Simulation summary

[r2SCAN+rVV10] LaRh(001)/LaBO₃(011) junction: minimum interfacial distance = 2.16 Å, interfacial dipole = 1.95 eV
[r2SCAN meta-GGA] Ti₃Al₂O (space group #213): formation energy per atom = -1.3 eV atom⁻¹